Simulation summary

Compound; Space group; Case; Theory; Remark; Result
Mg3CdTe4; P-43m; Ag on Mg's site, an ordered alloy; r²SCAN+rVV10; this charge state isn't settled; Q_Bader(Ag), q = +1 0.19 e
zeta-Nb₂O₅; -; Agᵢ; r²SCAN; -; "Q_Bader(Ag), q = +5 1.58 e; Q_Bader(Ag), q = +4 1.40 e; Q_Bader(Ag), q = +2 1.00 e; Q_Bader(Ag), q = +1 0.70 e"